compound	space group	theory	ρλ along the worst axis [×10⁻¹⁶ Ω m²]
Dy11In9Ni4	Cmmm	r2SCAN	57.5